DFT results

zinc-blende GeSi, rhodium at the silicon position (Rh(Si)), ordered model, neutral, 1 unpaired electron, 1e20 defects/cm³ by r2SCAN + T-matrix and Boltzmann transport (remark: this method missed its lab check; leaves out scattering by the defect's spin or reorientation; rough, as its electronic state depends on the k-points; the real, disordered material conducts heat much less well) => ⟨τph-def⁻¹⟩ at 0.5 THz (IFC perturbation only) 0.27 ns⁻¹, ⟨τph-def⁻¹⟩ at 1 THz (IFC perturbation only) 8.8 ns⁻¹, ⟨τph-def⁻¹⟩ at 1.5 THz (IFC perturbation only) 300 ns⁻¹, ⟨τph-def⁻¹⟩ at 2 THz (IFC perturbation only) 110 ns⁻¹, ⟨τph-def⁻¹⟩ at 3 THz (IFC perturbation only) 84 ns⁻¹, ⟨τph-def⁻¹⟩ at 4 THz (IFC perturbation only) 79 ns⁻¹
ZnInGaO4 (R3m), Na on Ga's site, ordered model, charge -2, no free-carrier scattering, 1e20 defects/cm³ by HSE06 (partly with r2SCAN force constants) + T-matrix and Boltzmann transport (remark: the same calculation in r2SCAN missed its lab check on dopants that give free carriers; the defect's scattering is probably a little low; the real, disordered material conducts heat much less well) => ⟨τph-def⁻¹⟩ at 1.5 THz (IFC perturbation only) 2.0 ns⁻¹
w-indium mononitride, hafnium at the indium position (Hf(In)), charge +1, no free-carrier scattering, 1e20 defects/cm³ by PBEsol (partly with r2SCAN force constants) + T-matrix and Boltzmann transport (remark: the same calculation in r2SCAN missed its lab check on dopants that give free carriers; the defect's scattering is probably a little low; the host's gap nearly or wholly closes in this functional) => ⟨τph-def⁻¹⟩ at 0.5 THz (IFC perturbation only) 0.0045 ns⁻¹, ⟨τph-def⁻¹⟩ at 1 THz (IFC perturbation only) 0.074 ns⁻¹, ⟨τph-def⁻¹⟩ at 1.5 THz (IFC perturbation only) 0.41 ns⁻¹, ⟨τph-def⁻¹⟩ at 2 THz (IFC perturbation only) 1.4 ns⁻¹, ⟨τph-def⁻¹⟩ at 3 THz (IFC perturbation only) 10 ns⁻¹, ⟨τph-def⁻¹⟩ at 4 THz (IFC perturbation only) 28 ns⁻¹
diamond cubic elemental silicon, substitutional barium (Ba(Si)), charge +1, 1 unpaired electron, Ba relaxed off the site, no free-carrier scattering, 1e20 defects/cm³ by HSE06 (partly with r2SCAN force constants) + T-matrix and Boltzmann transport (remark: the same calculation in r2SCAN missed its lab check on dopants that give free carriers; leaves out scattering by the defect's spin or reorientation; from a small supercell, whose images affect the defect strongly; rough, as an atom is too loosely held to be harmonic) => ⟨τph-def⁻¹⟩ at 1 THz (IFC perturbation only) 190 ns⁻¹, ⟨τph-def⁻¹⟩ at 1.5 THz (IFC perturbation only) 4.3 ns⁻¹, ⟨τph-def⁻¹⟩ at 2 THz (IFC perturbation only) 30 ns⁻¹, ⟨τph-def⁻¹⟩ at 3 THz (IFC perturbation only) 160 ns⁻¹, ⟨τph-def⁻¹⟩ at 4 THz (IFC perturbation only) 210 ns⁻¹, ⟨τph-def⁻¹⟩ at 6 THz (IFC perturbation only) 180 ns⁻¹
4H-carborundum, rhodium at the carbon position (Rh(C)), 4H polytype, quasi-cubic (k) C site, charge -1, Rh relaxed off the site, no free-carrier scattering, 1e20 defects/cm³ by PBEsol (partly with r2SCAN force constants) + T-matrix and Boltzmann transport (remark: the same calculation in r2SCAN missed its lab check on dopants that give free carriers; the defect's scattering is probably a little low; from a small supercell, whose images affect the defect strongly) => ⟨τph-def⁻¹⟩ at 2 THz (IFC perturbation only) 0.26 ns⁻¹, ⟨τph-def⁻¹⟩ at 3 THz (IFC perturbation only) 1.5 ns⁻¹, ⟨τph-def⁻¹⟩ at 4 THz (IFC perturbation only) 6.0 ns⁻¹, ⟨τph-def⁻¹⟩ at 6 THz (IFC perturbation only) 65 ns⁻¹, ⟨τph-def⁻¹⟩ at 8 THz (IFC perturbation only) 130 ns⁻¹, ⟨τph-def⁻¹⟩ at 12 THz (IFC perturbation only) 110 ns⁻¹
β-gallium sesquioxide (C2/m), cadmium at the gallium position (Cd(Ga)), octahedral Ga site, charge -1, no free-carrier scattering, 1e20 defects/cm³ by PBEsol (partly with r2SCAN force constants) + T-matrix and Boltzmann transport (remark: the same calculation in r2SCAN missed its lab check on dopants that give free carriers; the defect's scattering is probably a little low) => ⟨τph-def⁻¹⟩ at 1.5 THz (IFC perturbation only) 1.4 ns⁻¹, ⟨τph-def⁻¹⟩ at 2 THz (IFC perturbation only) 6.8 ns⁻¹, ⟨τph-def⁻¹⟩ at 3 THz (IFC perturbation only) 64 ns⁻¹, ⟨τph-def⁻¹⟩ at 4 THz (IFC perturbation only) 56 ns⁻¹, ⟨τph-def⁻¹⟩ at 6 THz (IFC perturbation only) 49 ns⁻¹
cubic aluminium antimonide, hydrogen at the antimony position (H(Sb)), neutral, H relaxed off the site, like an interstitial beside a vacancy, 1e20 defects/cm³ by PBEsol (partly with r2SCAN force constants) + T-matrix and Boltzmann transport (remark: the same calculation in r2SCAN missed its lab check; rough, as an atom is too loosely held to be harmonic) => ⟨τph-def⁻¹⟩ at 0.5 THz (IFC perturbation only) 210 ns⁻¹, ⟨τph-def⁻¹⟩ at 1 THz (IFC perturbation only) 16 ns⁻¹, ⟨τph-def⁻¹⟩ at 1.5 THz (IFC perturbation only) 81 ns⁻¹, ⟨τph-def⁻¹⟩ at 2 THz (IFC perturbation only) 98 ns⁻¹, ⟨τph-def⁻¹⟩ at 3 THz (IFC perturbation only) 140 ns⁻¹
rock-salt magnesium monoxide, lead at the magnesium position (Pb(Mg)), charge +2, no free-carrier scattering, 1e20 defects/cm³ by HSE06 (partly with r2SCAN force constants) + T-matrix and Boltzmann transport (remark: the same calculation in r2SCAN missed its lab check on dopants that give free carriers; the defect's scattering is probably a little low) => ⟨τph-def⁻¹⟩ at 2 THz (IFC perturbation only) 0.14 ns⁻¹, ⟨τph-def⁻¹⟩ at 3 THz (IFC perturbation only) 0.90 ns⁻¹, ⟨τph-def⁻¹⟩ at 4 THz (IFC perturbation only) 2.8 ns⁻¹, ⟨τph-def⁻¹⟩ at 6 THz (IFC perturbation only) 13 ns⁻¹, ⟨τph-def⁻¹⟩ at 8 THz (IFC perturbation only) 80 ns⁻¹, ⟨τph-def⁻¹⟩ at 12 THz (IFC perturbation only) 200 ns⁻¹
zinc-blende gallium monophosphide, chlorine at the phosphorus position (Cl(P)), neutral, Cl relaxed off the site, 1e20 defects/cm³ by r2SCAN + T-matrix and Boltzmann transport (remark: this method missed its lab check; rough, as an atom is too loosely held to be harmonic) => ⟨τph-def⁻¹⟩ at 0.5 THz (IFC perturbation only) 0.18 ns⁻¹, ⟨τph-def⁻¹⟩ at 1 THz (IFC perturbation only) 4.8 ns⁻¹, ⟨τph-def⁻¹⟩ at 1.5 THz (IFC perturbation only) 120 ns⁻¹, ⟨τph-def⁻¹⟩ at 2 THz (IFC perturbation only) 140 ns⁻¹, ⟨τph-def⁻¹⟩ at 3 THz (IFC perturbation only) 77 ns⁻¹
bixbyite diindium trioxide (Ia-3), manganese at the indium position (Mn(In)), C2-symmetric In site, charge +2, 2 unpaired electrons, no free-carrier scattering, 1e20 defects/cm³ by PBEsol (partly with r2SCAN force constants) + T-matrix and Boltzmann transport (remark: the same calculation in r2SCAN missed its lab check on dopants that give free carriers; the defect's scattering is probably a little low; leaves out scattering by the defect's spin or reorientation) => ⟨τph-def⁻¹⟩ at 0.5 THz (IFC perturbation only) 0.037 ns⁻¹, ⟨τph-def⁻¹⟩ at 1 THz (IFC perturbation only) 0.58 ns⁻¹, ⟨τph-def⁻¹⟩ at 1.5 THz (IFC perturbation only) 3.1 ns⁻¹, ⟨τph-def⁻¹⟩ at 2 THz (IFC perturbation only) 14 ns⁻¹, ⟨τph-def⁻¹⟩ at 3 THz (IFC perturbation only) 94 ns⁻¹, ⟨τph-def⁻¹⟩ at 4 THz (IFC perturbation only) 87 ns⁻¹
tetragonal germanium(IV) oxide, interstitial boron atom (B(i)), charge +3, no free-carrier scattering, 1e20 defects/cm³ by HSE06 (partly with r2SCAN force constants) + T-matrix and Boltzmann transport (remark: the same calculation in r2SCAN missed its lab check on dopants that give free carriers; the defect's scattering is probably a little low) => ⟨τph-def⁻¹⟩ at 1.5 THz (IFC perturbation only) 0.82 ns⁻¹, ⟨τph-def⁻¹⟩ at 2 THz (IFC perturbation only) 2.7 ns⁻¹, ⟨τph-def⁻¹⟩ at 3 THz (IFC perturbation only) 17 ns⁻¹, ⟨τph-def⁻¹⟩ at 4 THz (IFC perturbation only) 78 ns⁻¹, ⟨τph-def⁻¹⟩ at 6 THz (IFC perturbation only) 110 ns⁻¹, ⟨τph-def⁻¹⟩ at 8 THz (IFC perturbation only) 120 ns⁻¹
β-trisilicon tetranitride, strontium at the silicon position (Sr(Si)), charge -2, Sr relaxed off the site, like an interstitial beside a vacancy, no free-carrier scattering, 1e20 defects/cm³ by r2SCAN + T-matrix and Boltzmann transport (remark: this method missed its lab check on dopants that give free carriers; the defect's scattering is probably a little low; this method makes the pure crystal's conductivity far too high) => ⟨τph-def⁻¹⟩ at 2 THz (IFC perturbation only) 1.7 ns⁻¹, ⟨τph-def⁻¹⟩ at 3 THz (IFC perturbation only) 23 ns⁻¹, ⟨τph-def⁻¹⟩ at 4 THz (IFC perturbation only) 89 ns⁻¹, ⟨τph-def⁻¹⟩ at 6 THz (IFC perturbation only) 190 ns⁻¹, ⟨τph-def⁻¹⟩ at 8 THz (IFC perturbation only) 220 ns⁻¹, ⟨τph-def⁻¹⟩ at 12 THz (IFC perturbation only) 190 ns⁻¹
wurtzite zinc monoxide (P63mc), copper at the zinc position (Cu(Zn)), charge +1, 2 unpaired electrons, no free-carrier scattering, 1e20 defects/cm³ by r2SCAN + T-matrix and Boltzmann transport (remark: this method missed its lab check on dopants that give free carriers; the defect's scattering is probably a little low; leaves out scattering by the defect's spin or reorientation; the change in the bonds probably reaches beyond the atoms calculated; the longest shear waves are probably too slow; sensitive to a small gap between the defect's levels) => ⟨τph-def⁻¹⟩ at 0.5 THz (IFC perturbation only) 0.047 ns⁻¹, ⟨τph-def⁻¹⟩ at 1 THz (IFC perturbation only) 0.60 ns⁻¹